- methylated a-SiO2 slab modeling SiOCH, bearing 2.8 Si-CH3 groups and 1.4 OH groups per nm², octylphosphonic acid adsorbed, 2.90 nm² cell: ωB97M-V//r2SCAN+rVV10 (remark: not checked against measurements; one patch of a glass that a learned potential made; the slab may have a lower form) molecular E_ads, negative for exothermic adsorption -1.52 eV